Calculated properties

Calculations on Hg2Sb3Br (C2/c) with r2SCAN+rVV10 yield an energy above the convex hull of 2 meV/atom, a crystal binding energy relative to isolated atoms of 2.06 eV/atom, a density of 7.48 g/cm3 and a ΔHf (incl. SOC) of -0.175 eV/atom.